DFT-r2SCAN run on interstitial hydrogen near the interface between amorphous HfO2 and the underlying amorphous In2O3, 0.5 Å deep in the amorphous HfO2 measured from interface #2, number of bonds: 1 to O for charge +1 e, 2 to In for charge -1 e (remark: one site in one model; one charge is only metastable; its depth differs with its charge; the same calculation in HSE06 missed its lab check) finished: transition level above valence band of amorphous In2O3 (+1/0) = 4.47 eV, transition level above valence band of amorphous In2O3 (+1/-1) = 2.62 eV